Calculated properties

Within optB86b-vdW, a sheet of SnGeSSe in Pm (4 layers) is found to have a hole effective mass m_h* harmonically averaged over directions of 0.461 m_0.
CsRbSnBrCl5 in Imm2 was studied in DFT-PBE (remark: doubtful), where its hole effective mass m_h* harmonically averaged over directions equals 1.668 m_0.
HfTiGeSiO8 in Pm was studied in revPBE, where its hole effective mass m_h* harmonically averaged over directions equals 1.727 m_0.
Within DFT-PBEsol, TeSeO6 in P2_1/c (remark: doubtful) is found to have a hole effective mass m_h* harmonically averaged over directions of 1.820 m_0.
Within RPBE, Mg2HfTiO6 in P4/mmm (remark: doubtful) is found to have a hole effective mass m_h* harmonically averaged over directions of 1.641 m_0.
Ga4Te2SeS in Cm was studied in r2SCAN+D3(BJ), where its hole effective mass m_h* harmonically averaged over directions equals 0.353 m_0.
A sheet of PtS2 in P-3m1 (1 layer) was studied in PBE+D3(BJ) (remark: doubtful), where its hole effective mass m_h* harmonically averaged over directions equals 0.786 m_0.
Within DFT-PBE, ZrSnS4 in Imma is found to have a hole effective mass m_h* harmonically averaged over directions of 0.624 m_0.
Within r2SCAN+rVV10, Ge2Sb2Se5 in P-3m1 is found to have a hole effective mass m_h* harmonically averaged over directions of 0.190 m_0.
Within DFT-PBEsol, Zn5CdSe3Te3 in P31m is found to have a hole effective mass m_h* harmonically averaged over directions of 0.202 m_0, a G_VRH of 23.06 GPa, a VRH Young's modulus of 60.63 GPa, a maximum zone-centre phonon frequency ω_max of the modelled cell of 210.5 1/cm and a mixing enthalpy with respect to P3m1 Cd2SeTe and P3m1 Zn2SeTe of -9.178 meV/atom.
Within LDA+U, BaCaZrTiO6 in F-43m (remark: doubtful) is found to have a hole effective mass m_h* harmonically averaged over directions of 1.170 m_0.
Within AM05, HfSnS4 in Pc (remark: doubtful: the gap is so narrow that the bands may be inverted) is found to have a hole effective mass m_h* harmonically averaged over directions of 0.550 m_0.